Within transition-state theory on optB88-vdW//r2SCAN+rVV10 (no better than guessing on published processes), the initial uptake of MoO2Br2 with no inhibitor on clean Ru(0001) vs. amorphous SiO₂ with 4.1 OH/nm² (partial pressure of the precursor: 10 Pa) (remark: r2SCAN+rVV10 missed its lab check on sticking probabilities; first steps on ideal surfaces, not a film's selectivity; one patch of a glass that a learned potential made; the limits are for a further step that takes 1 s or no time; the slab has a lower form; this approach missed its lab check on selectivity; uptake on Ru(0001) may be too high) is found to have a lower limit of log_10[R_uptake(Ru(0001))/R_uptake(SiO₂)] at 250 °C of 2.3, a lower limit of log_10[R_uptake(Ru(0001))/R_uptake(SiO₂)] at 400 °C of 2.9, a lower limit of log_10[R_uptake(Ru(0001))/R_uptake(SiO₂)] at 550 °C of 3.2, an upper limit of log10 of the uptake rate on Ru(0001) over that on SiO₂ at 250 °C of 5.2, an upper limit of log10 of the uptake rate on Ru(0001) over that on SiO₂ at 400 °C of 5.1 and an upper limit of log10 of the uptake rate on Ru(0001) over that on SiO₂ at 550 °C of 5.1.